compound & case & functional & remark & result \\
\hline
monoclinic HfO2(-111) hydroxylated to 2.3 bridged and 2.3 terminal OH groups/nm² & N atom (in C10H24N3W; bonded to 2 C and W, and to Hf of the surface) of the adsorbed product of the step O-H* + W(NtBu)2(NMe2)2 → O-W(NtBu)2(NMe2)* + HNMe2, 0.76 nm⁻² coverage & r²SCAN ΔSCF on r²SCAN+rVV10 geometries & its lab check passed, but had no case like this; the product may have lower forms & BE(N 1s) relative to E_vac of the surface prior to adsorption (single-line experimental calibration) 403.41 eV \\
nitrided SiO2 on the (11-20) face of 4H-SiC & N atom (bonded to 1 H at 1.03 Å and 3 Si at 1.84 to 1.90 Å; bonded to the added H; 0.8 Å into the 4H-SiC from the interface) at interstitial H (charge +1; 0.1 Å into the amorphous SiO2 from the interface) in a stack & HSE06 ΔSCF & atoms' shifts narrowly missed their lab check; one small model of the interface & N 1s XPS peak position in binding energy (4H-SiC VBM at zero, calibrated to one measured peak) 398.99 eV \\
NH2- and NH-covered beta-phase Si3N4(10-10) (4.5 and 4.5 per nm², respectively) & surface N atom (bonded to 2 H and Si, and to Si of the adsorbate; donating an H bond to N; level with the adsorbate-free surface's top heavy atom; one of 2 alike) beside intact adsorbed SiH2Cl2, 0.76 nm⁻² coverage & r²SCAN ΔSCF on r²SCAN+rVV10 geometries & its lab check passed, but had no case like this & BE(N 1s) relative to E_vac of the surface prior to adsorption (single-line experimental calibration) 403.41 eV; XPS chemical shift of N 1s from the substrate component 2.06 eV; initial-state contribution to the N 1s core-level shift relative to the substrate peak 1.40 eV; screening component of the substrate-referenced nitrogen 1s binding-energy shift 0.66 eV \\